Q: What does r²SCAN+U give for V3O4 (space group I4_1md, No. 109)?
A: The shear modulus is 62 GPa and the Young's modulus is 167 GPa.

Q: What does DFT (PBEsol) give for Ti2Co2NiCuIn2 (space group P-4m2, No. 115)?
A: The shear modulus is 58 GPa and the Young's modulus is 155 GPa.

Q: What does DFT (r2SCAN) give for Fe4Pt (space group R-3m)?
A: The shear modulus is 80 GPa and the Young's modulus is 210 GPa.

Q: What does DFT (r2SCAN) give for ThHf2Fe9 (space group R3m, No. 160)?
A: The shear modulus is 63 GPa and the Young's modulus is 162 GPa.